Simulation summary

Compound, Space group, System, Functional, Remark, Result, observed
AgGaCl3Br, P1, -1% uniaxial strain along [100], hybrid DFT (HSE06), doubtful: two programs disagree under PBEsol, b-axis lattice constant 6.107 Å, -
In4Co4BiSb3, "P-43m, cubic", -, hybrid DFT (HSE06), -, cell volume per atom 19 Å3/atom, -
InGa3Te3Se, "P3m1, trigonal", -1.5% (0001) biaxial strain, DFT (LDA), -, calculated band gap 0.2 eV, -
BaNbNO2, P4mm, -, DFT (PBEsol), -, heat of formation -2.4 eV per atom, -
SrAgZn, P4/nmm, -, DFT (LDA), -, DOS within ~0.2 eV of EF 0.562 states/eV per atom, -
CdMnSn, P4/nmm, -, rev-vdW-DF2, not the ground state; doubtful: it includes the strain energy of another functional's geometry, heat of formation 0.2 eV per atom, -
Mg6ZnAl, Pm-3, -, DFT (LDA), doubtful, DOS within ~0.2 eV of EF 0.310 states/eV per atom, -
TiVAl2, "P4/mmm, tetragonal", -, DFT (PBEsol), -, phonon contribution to the basal-plane electrical resistivity at 300 K 20.06 uOhm cm; phonon resistivity ρph parallel to c at T = 300 K 19.05 uOhm cm; electron-phonon coupling parameter 0.355; electron mean free path (EMFP) at 300 K 5.888 nm, -
CaTi2Ir2, I4/mmm, -, optB88-vdW, -, cell volume per atom 19 Å3/atom, -
ScRu2P2, "I4/mmm, tetragonal", -, r2SCAN+rVV10, doubtful: it includes the strain energy of another functional's geometry, heat of formation -1.0 eV per atom, -
CaAuPtGe2, I-4m2, -, DFT (PBEsol), -, DOS within ~0.2 eV of EF 0.426 states/eV per atom; orientationally averaged unscreened plasma frequency 5.559 eV; ab-plane unscreened plasma frequency 5.394 eV; free-carrier plasma energy in the c direction 5.874 eV; direction-averaged resistivity scaling figure of merit (ρ0λ) 12.38 10⁻¹⁶ Ω m²; basal-plane ρλ 12.35 10⁻¹⁶ Ω m², -
MgTa2O6 (magnesium ditantalate), "C2/m, monoclinic", -, DFT (PBEsol), -, Debye temperature (elastic) 372.7 K, -
MoWTe4, Pmm2, -, vdW-DF3-opt2, -, cell volume per atom 28 Å3/atom, -
Ge3Si, P-4m2, at 6 GPa, DFT (PBEsol), -, a 3.889 Å; c 5.482 Å; theoretical density 4.927 g cm⁻³; mean distance to the closest neighbouring atom 2.370 Å; minimum first-shell distance around Ge 2.361 Å; longest Ge bond length in the first coordination shell 2.397 Å, -
β-tungsten monoboride, "Cmcm, orthorhombic", "+2.4% [010] uniaxial strain, lateral dimensions fixed", DFT (r2SCAN), -, calculated band gap 0.0 eV, "unstrained WB (β, orthorhombic Bf CrB-type, Cmcm): band gap 0 eV (metallic, no gap)"
Pb2Sn3HgSe6, Cm, -, SevenNet-l3i5 (machine-learned potential), without LO-TO splitting, highest phonon wavenumber at q = 0 (without LO–TO splitting) 150 cm-1, -
chalcopyrite cadmium germanium diarsenide, -, at 2 GPa, evGW0@r2SCAN, -, calculated minimum direct band gap 0.712 eV, "CdGeAs2 (chalcopyrite, I-42d) at ambient pressure: band gap 0.55 eV"
Y3TiRu4, "P4/mmm, tetragonal", -, DFT (PBEsol), doubtful, DOS within ~0.2 eV of EF 0.716 states/eV per atom, -
CuAuAl2O4, "P-6m2, hexagonal", 1/1 superlattice, DFT (r2SCAN), -, cell volume per atom 11 Å3/atom, -
Cu3O, "P-31m, trigonal", at 12 GPa, r2SCAN+D4, -, DOS within ~0.2 eV of EF 0.196 states/eV per atom, -
Ca3InAsO3, "P63/mmc, hexagonal", -, DFT (LDA), -, cell volume per atom 22 Å3/atom, -
ZrNbWPd, "Immm, orthorhombic", uniaxial [010] strain of +1%, HSEsol, -, cell volume per atom 17 Å3/atom, -
LuScAs2O8, "I-4, tetragonal", -, MACE-MPA-0 (machine-learned potential), -, heat of formation -2.5 eV per atom, -
Nb6IrAl, "Pm-3, cubic", -, DFT (PBEsol), -, lowest optical phonon frequency at Γ (imaginary shown as negative) 123.8 cm-1; electron-phonon coupling parameter 0.677; electron mean free path (EMFP) at 300 K 2.482 nm, -